First-principles data

## an extra Mo atom in amorphous Si2N2O, charge +1, Fermi level at mid-gap, mean over cells' lowest sites
r2SCAN+rVV10 on r2SCAN geometries results
remark: not checked against measurements; a learned potential made the glass; the guest binds to a flaw of the glass in some cells; the glass settled further in some cells
solution energy (against bulk Mo): 2.93 eV
solution energy (against a free Mo atom): -3.06 eV